DFT results

According to DFT-r2SCAN, orthorhombic NaNiP2Rb (No. 63) has a field gradient Vzz (Rb) of -3.85 ×10²¹ V/m², a field gradient's asymmetry (Rb) of 0.15, a quadrupole coupling size (Rb) of 12.4 MHz, a highest NQR line (Rb) of 6.23 MHz, a field gradient Vzz (Na) of -0.56 ×10²¹ V/m² and a field gradient's asymmetry (Na) of 0.34. At the r2SCAN+U level, orthorhombic AcCoO4Sr (No. 40) shows a site moments (Co) of 2.02 μB. At the DFT-HSE06 level, scheelite-type MoO4Ra shows a calculated band gap of 5.6 eV. At the DFT-r2SCAN level, triclinic Mg2O18Ru7 (No. 2) shows an elastic constant (C11) of 203 GPa, an elastic constant (C12) of 66.1 GPa, an elastic constant (C13) of 83.8 GPa, an elastic constant (C22) of 227 GPa, an elastic constant (C23) of 100 GPa and an elastic constant (C33) of 230 GPa. According to DFT-r2SCAN, NaMoTeO6 (P-31c) has a largest spin moment within a sphere of 0.43 μB. According to DFT-r2SCAN, orthorhombic PtSiZr (No. 62) has an interband ε2 (0.5 eV) of 26, an interband ε2 (0.75 eV) of 21, an interband ε2 (1 eV) of 23, an interband ε2 (1.25 eV) of 30, an interband ε2 (1.5 eV) of 28 and an interband ε2 (2 eV) of 24. According to DFT-r2SCAN, Si(PO4)(OH) (C2/c) has a nearest neighbours (H–O) of 0.97 Å, a nearest neighbours (P–O) of 1.52 Å and a nearest neighbours (Si–O) of 1.73 Å. At the DFT-r2SCAN level, orthorhombic Ag3InSc (No. 63) shows an elastic constant (C11) of 174 GPa, an elastic constant (C12) of 81.6 GPa, an elastic constant (C13) of 41.1 GPa, an elastic constant (C22) of 126 GPa, an elastic constant (C23) of 80.6 GPa and an elastic constant (C33) of 160 GPa. At the DFT-r2SCAN level, tetragonal LaZr8 (No. 139) shows a states at the Fermi level of 1.42 per eV per atom. At the r2SCAN+rVV10 level, SrCa2LaTe4 (P2/m) shows a volume of 33 Å³/atom. At the r2SCAN shifted to the HSE06 gap level, monoclinic Cs2KNpO4 (No. 10) shows an onset of direct absorption at 1 per μm of 2.96 eV, a calculated onset above band gap of 0.04 eV, an onset of direct absorption at 10 per μm of 3.00 eV, a direct absorption at 589 nm of 0.00 per μm and an efficiency of an ideal solar cell 0.5 μm thick by direct absorption of 4.9 %. At the DFT-r2SCAN level, HfPd2Zn (I4/mmm) shows a mean interband ε2 from 800 to 2500 nm of 31. At the DFT-r2SCAN level, rhombohedral Ag2GaPdY4 (No. 166) shows an interband ε2 (0.5 eV) of 60, an interband ε2 (0.75 eV) of 42, an interband ε2 (1 eV) of 26, an interband ε2 (1.25 eV) of 17, an interband ε2 (1.5 eV) of 12 and an interband ε2 (2 eV) of 9.5. According to DFT-r2SCAN, monoclinic Ag2Au8Ca (No. 12) has a volume of 18 Å³/atom. At the r2SCAN+rVV10 shifted to the HSE06 gap level, orthorhombic BaCe2P4Zn (No. 63) shows a refractive index at long wavelengths of 3.78, an electronic permittivity of 14.3, a refractive index at 589 nm of 3.76, a birefringence at long wavelengths of 0.089, a birefringence at 589 nm of 0.665 and an onset of direct absorption at 1 per μm of 1.14 eV. According to DFT-r2SCAN, monoclinic H2O13Ti6 (No. 12) has a distance to the next valence band of 0.00 eV. According to r2SCAN+rVV10, hexagonal LaPtSb (No. 194) has a mean Bader basin volume (La) of 21.9 Å³, a mean Bader basin volume (Pt) of 26.8 Å³ and a mean Bader basin volume (Sb) of 26.8 Å³. At the r2SCAN+U level, triclinic Mo2O12P3 (No. 2) shows an electron effective mass of 21.00 m_e. At the r2SCAN+U+rVV10 level, trigonal Cl6NbV (No. 162) shows a magnetisation of 0.12 T. At the DFT-r2SCAN level, tetragonal AuTi2Zn (No. 123) shows a bulk modulus of 134 GPa. According to DFT-r2SCAN, Mn2Pd3Au6 (C2/m) has a nearest neighbours (Pd–Au) of 2.80 Å, a nearest neighbours (Au–Au) of 2.82 Å and a nearest neighbours (Mn–Au) of 2.82 Å. According to DFT-HSE06, monoclinic Bi2CoO6Pd (No. 14) has a calculated band gap of 1.9 eV. According to DFT-r2SCAN, tetragonal Ca5InZn2 (No. 140) has a magnetic moment of 0.0 μB/atom. At the r2SCAN+rVV10 level, triclinic C17H17BrN2 (No. 2) shows an energy above hull of 213 meV/atom, a cohesive energy of 4.93 eV/atom and a density of 1.63 g/cm³.